First-principles data

* NbVO4 (C2/m): HSE06 high-frequency dielectric constant 4.60, index of refraction 2.15, optical anisotropy Δn 0.084, sub-gap reflectivity R 0.133, electronic polarizability 10.0 Å³ per formula unit
* AgAsTeO6 (P-31c), at 300 K: r²SCAN median heat-carrier MFP 8.6 nm, median group velocity of heat-carrying phonons 2.4 km/s, median τ of heat-carrying phonons 3.2 ps